With ωB97X-D3(BJ), we obtain for gaseous BBr3(PMe3) (name: tribromo(trimethylphosphine)boron) a Hirshfeld charge on the B atom of -0.04 e, a Hirshfeld charge on each Br atom of -0.14 e and a Hirshfeld charge on the trimethylphosphine ligand of 0.47 e. Calculations on the gas-phase ion-pair formation e⁻ + InMe(Me-amd) → In(Me-amd)⁺ + CH3⁻ + e⁻ (Me-amd: N,N'-dimethylacetamidinato) with PBE0-D3(BJ)//ωB97X-D3(BJ) (remark: not checked against measurements) yield a thermochemical threshold energy at 0 K of 7.87 eV. Calculations on gaseous InS (name: indium monosulfide) with ωB97X-D3(BJ) yield a zero-point energy of 0.023 eV and a harmonic wavenumber of 379 cm-1. Calculations on a single W-for-Mo substitution 4.1 Å under the terminating Si plane of Mo<sub>3</sub>Si(110) with rev-vdW-DF2 yield a height of W above the clean surface's top atoms of -4.09 Å, a displacement of W from the lattice site of 0.01 Å, a distance from W to the nearest Mo of 2.45 Å, a distance from W to the nearest Si of 2.73 Å, a Bader charge of W of 0.07 e and a largest displacement of a host atom of 0.03 Å. With r²SCAN+rVV10//rev-vdW-DF2, we obtain for H<sub>2</sub>O* + Cl* -> HCl* + OH* on Al/Co-terminated CoAl (110) (remark: not checked against measurements; the slab's lower magnetic state isn't used) a reaction energy (each species adsorbed separately) of 0.86 eV. Calculations on the gas-phase dissociative electron attachment e⁻ + C6F12O → CF3CFC(O)CF2CF3 + CF3⁻ (parent molecule: perfluoro(2-methyl-3-pentanone)) with ωB97M-V//ωB97X-D3(BJ) (remark: not checked against measurements) yield a thermochemical threshold energy at 0 K of 1.59 eV. With HSE, we obtain for the Hg<sub>Ga</sub> defect in beta-gallium oxide (Ga site with 6 O ligands, mean bond length 2.00 Å, net spin moment 2 μB when the charge is +1 and 1 μB when it is 0) (remark: such values missed their lab check) a relaxation energy (charge +1, from the geometry of charge 0) of 0.80 eV, a Huang Rhys factor (charge +1, from the geometry of charge 0) of 19, an effective phonon energy (charge +1, along the +1/0 configuration coordinate) of 34 meV, a relaxation energy (charge 0, from the geometry of charge +1) of 0.86 eV, a Huang Rhys factor (charge 0, from the geometry of charge +1) of 20 and an effective phonon energy (charge 0, along the +1/0 configuration coordinate) of 33 meV. Calculations on the elementary step BHOC(CH<sub>3</sub>)(CHC(CH<sub>3</sub>)(O))* → BOC(CH<sub>3</sub>)(CHC(CH<sub>3</sub>)(O))* + H* over the Cu(111) slab with rev-vdW-DF2 yield a B-H distance in the transition state (breaking bond) of 1.82 Å, a magnitude of the transition state's imaginary frequency (rigid slab) of 599 cm-1, a net Bader charge on the adsorbate in the transition state of -0.24 e and a zero-point correction to the forward barrier of -0.09 eV. Calculations on the etch step F2(g) → F (on a further Si and a further Si) + F (on a further Si), with the surface's Si-Si parted (the first reaction of F2 near the Si-Ge back bond of (*Ge)(*Si)(*SiH)SiH; Ge in place of one of the site's Si neighbours) on H-terminated Si(100)-(2×1), one H per dimer atom (surface area of 1.18 nm² per cell) with r²SCAN+rVV10 yield a zero-point correction to the reaction energy (from the separated reactants to the product) of 0.05 eV. Calculations on Cl atom loss from gaseous GaCl<sub>2</sub> to form GaCl with B2GP-PLYP-D3(BJ)//ωB97X-D3(BJ) (remark: not checked against measurements) yield a bond dissociation energy at 0 K of 2.01 eV. Calculations on Mo(OH)Cl<sub>3</sub>(ads) → MoCl<sub>3</sub>(ads) + OH(ads) on Mo(110) with rev-vdW-DF2 (remark: this method puts whole depositions too far uphill) yield a reaction energy (each species adsorbed separately) of 0.41 eV. Calculations on HfCl<sub>4</sub>* → HfCl<sub>3</sub>* + Cl* on Hf/N-terminated HfN(100) with rev-vdW-DF2 (remark: this method missed its lab check; the program warned about an electronic state) yield an activation barrier from the adsorbed reactant of 1.22 eV and an energy of the transition state relative to the gas-phase reactant of -3.14 eV. Calculations on the C<sub>Zn</sub> defect in inverse spinel zinc orthostannate (P4<sub>1</sub>22, #91) (Wyckoff 4a site, 6-fold coordinated by O, mean neighbour distance 2.13 Å) with r²SCAN (remark: a lower state may be missing) yield a unpaired electrons (charge +2) of 0.0 and a unpaired electrons (charge +1) of 1. With PBEsol ΔSCF on r²SCAN geometries, we obtain for C on Al's site next to N on O's site in α-Al2O3 (R-3c) (charge 0, atom: C with 1 N at 1.29 Å and 2 O at 1.36 to 1.37 Å, part of the defect) (remark: such values missed their lab check; less sure, as charge may have moved towards the hole) a core-level C 1s binding-energy shift (relative to C on Al's site at charge +1) of -2.03 eV. Calculations on the gas-phase reaction TiCp2Me2 + H2O → TiCp2Me(OH) + CH4 with transition-state theory on ωB97M(2)//PBE0-D3(BJ) (remark: not checked against measurements; the barrier from the reactants' complex may be much higher) yield a log10 of the rate per molecule in s⁻¹ under 100 Pa of the co-reactant (200 °C) of -7.0, a log10 of the rate per molecule in s⁻¹ under 100 Pa of the co-reactant (300 °C) of -5.5 and a log10 of the rate per molecule in s⁻¹ under 100 Pa of the co-reactant (400 °C) of -4.4. With r²SCAN, we obtain for Al<sub>Si</sub>–H<sub>i</sub> in 4H-silicon carbide (lowest formation energy configuration for each q) (remark: the pair may not be bound; not checked against measurements) a relaxation volume (charge -2, Fermi level at the valence band top) of 6.6 Å³, a relaxation volume (charge -2, Fermi level at the conduction band bottom) of 5.9 Å³, a slope of the formation energy with tensile biaxial strain in the (001) plane (charge -2, Fermi level at the valence band top) of -84 meV/%, a slope of the formation energy with tensile strain under uniaxial stress along [100] (charge -2, Fermi level at the valence band top, minimum over orientations) of -39 meV/% and a slope of the formation energy with tensile strain under uniaxial stress along [100] (charge -2, Fermi level at the valence band top, maximum over orientations) of -31 meV/%. Calculations on a single gas-phase pair of neutral Mn and Cu atoms (lowest electronic state found, relative to the separated-atom limit) with scalar-relativistic LDA (remark: not checked against measurements) yield an interaction energy (2 Å apart) of -1.789 eV and an interaction energy (2.2 Å apart) of -2.123 eV. Calculations on gaseous VO(OiPr) (name: isopropoxooxovanadium) with B2GP-PLYP-D3(BJ)//ωB97X-D3(BJ) (remark: not checked against measurements) yield an adiabatic ionization energy of 7.14 eV, a vertical electron affinity of 1.06 eV, an adiabatic electron affinity of 1.22 eV and an anion vertical detachment energy of 1.31 eV. With transition-state theory on ωB97M-V//PBE0-D3(BJ), we obtain for the gas-phase reaction SnCl3(NMe2) → SnHCl3 + MeN=CH2 (remark: not checked against measurements) a log10 of the high-pressure rate constant in s⁻¹ (200 °C) of -14.2, a log10 of the high-pressure rate constant in s⁻¹ (300 °C) of -9.4 and a log10 of the high-pressure rate constant in s⁻¹ (400 °C) of -6.0. Calculations on tetrakis(ethylmethylamido)hafnium adsorbed on a full inhibitor layer of bis(dimethylamino)dimethylsilane (bound by SiMe2(NMe2)2 → SiC4H12N* + C2H6N*; 1.3 per nm²), less one molecule per cell, on bare (110) face of tungsten (A = 1.48 nm² per cell) with optB88-vdW//r²SCAN+rVV10 (remark: not checked against measurements) yield a molecular adsorption energy (negative if bound) of -1.85 eV. With harmonic transition-state theory on r²SCAN+rVV10//rev-vdW-DF2, we obtain for CNH<sub>2</sub>* → NH<sub>2</sub>* + C* on Co/Si-terminated CoSi(100) (remark: the same calculation in rev-vdW-DF2 missed its lab check on barriers; the surface itself rearranges; the energy of spin polarization is rev-vdW-DF2's; the slab's lower magnetic state isn't used) a log10 of the backward rate constant in s⁻¹ (300 °C, per site at unit coverages) of 1.2. Calculations on the intermediate in the aqueous cleavage of the Si-C bond of Si(OSiH3)2(OH)-CH3 (a cluster model of a low-k organosilicate) by HF (3 further explicit waters, etchant at 1 mol/L, associative path; at this point: adduct) with B3LYP-D4/C-PCM yield a Si-C distance (bond to the leaving group) of 1.870 Å, a Si-F distance (new bond) of 1.764 Å and an angle between the new bond and the bond to the leaving group of 94 degrees. Calculations on LaAuAl (Pnma, #62) (relaxed using the r2SCAN functional, b the shortest axis and a the longest) with r²SCAN yield a ballistic conductance per area (across the (111) plane) of 0.417 ×10¹⁵ S/m². Calculations on SiF<sub>2</sub>I* → SiFI* + F* on Ni/Si-terminated NiSi(111) with harmonic transition-state theory on RPBE//rev-vdW-DF2 yield a log10 of the forward rate constant in s⁻¹ (200 °C) of 3.6, a log10 of the forward rate constant in s⁻¹ (300 °C) of 5.1 and a log10 of the forward rate constant in s⁻¹ (400 °C) of 6.2. With ωB97M-V//ωB97X-D3(BJ), we obtain for the gas-phase dissociative ionization e⁻ + Ta(O)Me → TaMe⁺ + O + 2 e⁻ (remark: not checked against measurements; spin-contaminated) a thermochemical threshold energy at 0 K of 14.81 eV. With r²SCAN, we obtain for an excess hydrogen atom in a-W<sub>2</sub>N (single-cell value, topmost saddle of the optimal percolation path, neighbors W (1.77 Å), W (1.83 Å), W (1.86 Å)) (remark: a learned potential made the glass) a Bader charge of H of -0.50 e, a rough partial volume of H of 2.1 Å³ and a largest displacement of a host atom (one of W) of 0.54 Å. Calculations on HfO<sub>2</sub> (polar orthorhombic Pca2₁) doped with Sc on 18.8% of the cation sublattice and charge-balanced by vacancies on 4.69% of O sites (unstressed, one Hf<sub>26</sub>Sc<sub>6</sub>O<sub>61</sub> special quasi-random structure, single-domain, long axis labelled 1, positive 3 along the polarization relative to the fluorite parent phase) with r²SCAN+rVV10 (remark: the polar phase is strongly distorted; a more distorted form of the stress-free polar phase is lower) yield a clamped-ion elastic constant C33 of 461 GPa. Calculations on CF<sub>2</sub>/TiN(100), clean surface (non-dissociative adsorption, θ = 0.86 nm⁻²) with r²SCAN+rVV10 yield a shortest bond from adsorbate F to surface Ti of 2.41 Å, a shortest bond from adsorbate C to surface Ti of 2.12 Å, a shortest bond from adsorbate C to surface N of 1.39 Å and a largest change in C-F bond length on adsorption of 0.149 Å. Calculations on a (10-10) slab in vacuum with 6 cation layers cleaved from bulk wurtzite GaN (space group P6_3mc) (2×1 lateral supercell (A = 33 Å²), top and bottom surfaces each carrying 2 HCl) with r²SCAN+rVV10 (remark: not checked against measurements) yield a change from the bulk in the spacing between cation layers 1 and 2 (counted from the surface, mean of both faces) of 0.3 %, a change from the bulk in the spacing between cation layers 2 and 3 (counted from the surface, mean of both faces) of -0.1 % and a change from the bulk in the spacing between cation layers 3 and 4 (counted from the surface, mean of both faces) of -0.1 %. With HISS + one-dimensional multiphonon theory with HSE06 coupling, we obtain for the As<sub>Si</sub> defect in beta-silicon nitride (overall spin moment 1 μB when the defect charge is 0, 0 μB when it is -1, metastable arrangement when it is 0) (remark: it has rearranged away from the named sites; one charge is never the lowest (negative U); from an extrapolated curve; other routes probably dominate; near or past the s-wave limit, so it only shows fast capture; such values missed their lab check badly, and real capture can be far faster) a direct multiphonon capture cross-section at 300 K (hole capture at charge -1) of 2.6e-16 cm². Calculations on H interstitial near the m-ZrO<sub>2</sub>(001)/a-SiO<sub>2</sub> interface (6.3 Å inside a-SiO<sub>2</sub> from interface 1, coordinated by 1 O (q = +1) or 1 Si (q = -1)) with HSE (remark: one site in one model; this method missed its lab check) yield an isotropic H-1 hyperfine coupling of the atom with the most spin (charge state 0) of 1458.7 MHz. Calculations on a Zr atom (bonded to 6 O at 2.03 to 2.29 Å and 1 H at 2.15 Å; bonded to the added H; 1.1 Å into the orthorhombic Hf0.5Zr0.5O2 from the interface) at interstitial H (charge -1; 0.4 Å into the amorphous SiO2 from the interface) in a stack of (100)-oriented orthorhombic Hf<sub>0.5</sub>Zr<sub>0.5</sub>O<sub>2</sub> on amorphous SiO<sub>2</sub> with HSE06 ΔSCF (remark: atoms' shifts narrowly missed their lab check; one small model of the interface; the alloy is an ordered stand-in) yield a core-level Zr 3d binding-energy shift (relative to the mean line inside the orthorhombic Hf0.5Zr0.5O2 without the defect) of -0.25 eV.